[PET-OMat-S (machine-learned potential)] Ta4Al2CN (space group No. 164) (remark: without LO-TO splitting): highest optical phonon frequency at Γ = 670 1/cm
[SevenNet-l3i5 (machine-learned potential)] K2CdFCl3 (space group No. 71): heat of formation = -1.87 eV atom⁻¹
[DFT-r2SCAN] HfTi2Zn (space group No. 123): c-axis resistivity–mean free path product = 15.03 10⁻¹⁶ Ω m²
[DFT-HSE06] SrGa2O4 (space group P21/m), on the lattice of SrIn2O4: computed band-gap energy = 3.65 eV; vs experiment: unstrained SrGa2O4 (phase not stated): optical gap 4.7 eV (optical absorption)